Q: What does DFT (r2SCAN) give for the cesium platinum neptunium oxide Cs<sub>2</sub>PtNpO<sub>6</sub> (I4/mmm)?
A: The electron mass m* in the basal (ab) plane is 1.4 mₑ and the electron effective mass along [001] is 45 mₑ.

Q: What does DFT (r2SCAN) give for Rb2Ca2NpO6 (C2/m)?
A: The effective electron mass at 2° to the a direction is 14 mₑ, the b-axis electron effective mass is 18 mₑ and the effective electron mass at 2° to the ab-plane normal is 48 mₑ.

Task: estimate the DFT (r2SCAN) result for CsSb(SO<sub>4</sub>)<sub>2</sub> (P2<sub>1</sub>2<sub>1</sub>2<sub>1</sub>).
Answer: electron effective mass along the a axis 0.94 mₑ, b-axis electron effective mass 1.6 mₑ and electron effective mass along [001] 22 mₑ

Task: estimate the DFT (r2SCAN) result for AlCeH8Li2 (P-1).
Answer: effective mass of electrons at an angle of 11° to the crystallographic c axis 13 mₑ, electron effective mass m<sub>e</sub>* at 20° to [1−10] 30 mₑ and electron effective mass m<sub>e</sub>* at 22° to [110] 36 mₑ

Q: What does r²SCAN+rVV10 give for C<sub>7</sub>H<sub>10</sub>N<sub>2</sub>O<sub>6</sub> (P2<sub>1</sub>)?
A: The effective electron mass at 18° to the a direction is 3.5 mₑ, the effective electron mass at 18° to the ab-plane normal is 16 mₑ and the b-axis electron effective mass is 20 mₑ.

Task: estimate the r²SCAN+U result for Ca5Mn4O9 (Cm).
Answer: b-axis electron effective mass 0.41 mₑ, effective electron mass at 22° to the ab-plane normal 0.41 mₑ and effective electron mass at 22° to the a direction 0.44 mₑ

Task: estimate the r²SCAN+U result for FrCr(CO<sub>3</sub>)<sub>2</sub> (R-3).
Answer: electron mass m* in the basal (ab) plane 2.6 mₑ

Q: What does DFT (r2SCAN) give for Ce<sub>2</sub>SbS<sub>5</sub>Br (P2<sub>1</sub>/c)?
A: The m<sub>e</sub>* at 2° from the (100) plane normal is 44 mₑ.